DFT results

1. InP(110)/cubic ZrO₂(110) stack: r2SCAN+rVV10 work of separation 0.777 J/m2, d_min (film–substrate) 2.08 Å, interfacial dipole energy 1.74 eV
2. Sn(100)/Cu₂GeTe₃(010) stack: r2SCAN+rVV10 work of separation 0.514 J/m2, d_min (film–substrate) 2.68 Å, Φ(Sn) − Φ(Cu₂GeTe₃) -0.558 eV
3. CdAs₂(110)/tetragonal BaTiO₃(210) stack: r2SCAN+rVV10 work of separation 0.983 J/m2, d_min (film–substrate) 2.08 Å, interfacial dipole energy 1.83 eV
4. t-ZrO₂(001)/ZnWO₄(110) stack: r2SCAN+rVV10 work of separation 1.11 J/m2, d_min (film–substrate) 1.97 Å, interfacial dipole energy -0.660 eV
5. V₃Sn(110)/CuInSe₂(110) stack: r2SCAN+rVV10 (remark: this method failed a lab check: work of separation) work of separation 2.82 J/m2
6. Pbca PdSe2(001) on Pa-3 RuS2(100): r2SCAN+rVV10 work of separation 1.34 J/m2, d_min (film–substrate) 2.51 Å, interfacial dipole energy 0.0596 eV
7. Fm-3m Ag(100) on I4/mmm Rb2CaH4(001): r2SCAN+rVV10 (remark: this method failed a lab check: work of separation) work of separation 0.455 J/m2
8. LaRh(010)/W₂C(010) stack: r2SCAN+rVV10 work of separation 3.11 J/m2, d_min (film–substrate) 2.09 Å, Φ(LaRh) − Φ(W₂C) -1.92 eV
9. R-3m RbHoS2(0001) on F-43m InP(111)B, fit 2: r2SCAN+rVV10 work of separation 0.755 J/m2, d_min (film–substrate) 2.62 Å, interfacial dipole energy -3.56 eV
10. MgF₂(101)/CaAl₄O₇(100) stack: r2SCAN+rVV10 work of separation 0.940 J/m2, d_min (film–substrate) 1.85 Å, interfacial dipole energy 1.44 eV
11. P6/mmm YGa2(0001) on Im-3m W(110), fit 2: r2SCAN+rVV10 work of separation 3.84 J/m2, d_min (film–substrate) 2.54 Å, Φ(YGa₂) − Φ(W) -0.0548 eV
12. BiOI(001)/AlInN₂(100) [wurtzite (11-20)] stack: r2SCAN+rVV10 work of separation 0.448 J/m2, d_min (film–substrate) 3.01 Å, interfacial dipole energy -1.08 eV
13. Nd₂O₂S(011̄1)/MgGeP₂(110) stack: r2SCAN+rVV10 work of separation 0.813 J/m2, d_min (film–substrate) 1.74 Å, interfacial dipole energy -1.46 eV
14. P63/mmc Ti3Al(10-10) on F-43m GaSb(110): r2SCAN+rVV10 (remark: this method failed a lab check: work of separation) work of separation 2.25 J/m2
15. SrSi₆N₈(100)/SnSe(010) [Cmcm] stack, fit 2: r2SCAN+rVV10 work of separation 0.822 J/m2, d_min (film–substrate) 2.12 Å, interfacial dipole energy 0.205 eV
16. CaHBr(001)/AgInSe₂(103) stack: r2SCAN+rVV10 work of separation 0.158 J/m2, d_min (film–substrate) 3.26 Å, interfacial dipole energy -0.174 eV
17. Fm-3m Au(110) on R-3m KBiS2(10-14), fit 2: r2SCAN+rVV10 (remark: this method failed a lab check: work of separation) work of separation 0.907 J/m2
18. NbRuSb(100)/SrS(100) stack: r2SCAN+rVV10 work of separation 1.36 J/m2, d_min (film–substrate) 2.62 Å, interfacial dipole energy 1.90 eV
19. hexagonal C(0001)/Si₂N₂O(010) stack: r2SCAN+rVV10 (remark: this method failed a lab check: work of separation) work of separation 0.329 J/m2
20. IrP₃(110)/Ge(110) stack, fit 2: r2SCAN+rVV10 work of separation 2.23 J/m2, d_min (film–substrate) 2.34 Å, interfacial dipole energy -0.134 eV
21. CaCd₂P₂(0001)/hexagonal BN(0001) stack: r2SCAN+rVV10 work of separation 0.408 J/m2, d_min (film–substrate) 3.05 Å, interfacial dipole energy 0.699 eV
22. BaMoO₄(101)/polar orthorhombic ZrO₂(100) stack: r2SCAN+rVV10 work of separation 0.640 J/m2, d_min (film–substrate) 2.20 Å, interfacial dipole energy -2.08 eV
23. PtCoO₂(0001)/LaNi₂(111) stack: r2SCAN+rVV10 work of separation 4.61 J/m2, d_min (film–substrate) 2.51 Å, Φ(PtCoO₂) − Φ(LaNi₂) 1.73 eV
24. TaO₂(110)/CaAgP(101̄0) stack: r2SCAN+rVV10 (remark: this method failed a lab check: work of separation) work of separation 2.15 J/m2
25. Pd₁₃Te₃(100)/Ag(100) stack: r2SCAN+rVV10 work of separation 2.33 J/m2, d_min (film–substrate) 2.62 Å, Φ(Pd₁₃Te₃) − Φ(Ag) 0.411 eV
26. LaMg₃(110)/Mo(110) stack: r2SCAN+rVV10 work of separation 2.94 J/m2, d_min (film–substrate) 2.76 Å, Φ(LaMg₃) − Φ(Mo) -0.997 eV
27. Fm-3m NdSe(100) on I-42d CdSiAs2(101): r2SCAN+rVV10 (remark: this method failed a lab check: work of separation) work of separation 0.932 J/m2
28. MgSiAs₂(100)/GdInO₃(112̄0) stack: r2SCAN+rVV10 work of separation 1.28 J/m2, d_min (film–substrate) 1.63 Å, interfacial dipole energy 1.23 eV
29. TiS₃(001)/monoclinic BiVO₄(010) stack: r2SCAN+rVV10 work of separation 0.300 J/m2, d_min (film–substrate) 2.94 Å, interfacial dipole energy -0.225 eV
30. P42/mnm MoO2(100) on Fm-3m Cu(110), fit 2: r2SCAN+rVV10 work of separation 1.19 J/m2, d_min (film–substrate) 1.93 Å, Φ(MoO₂) − Φ(Cu) 1.75 eV
31. BaH₂(011)/WSe₂(0001) stack, fit 2: r2SCAN+rVV10 work of separation 0.332 J/m2, d_min (film–substrate) 2.84 Å, interfacial dipole energy -0.253 eV
32. Ir₃Ge₇(100)/Gd₂BiO₂(001) stack: r2SCAN+rVV10 work of separation 2.73 J/m2, d_min (film–substrate) 3.10 Å, Φ(Ir₃Ge₇) − Φ(Gd₂BiO₂) 0.650 eV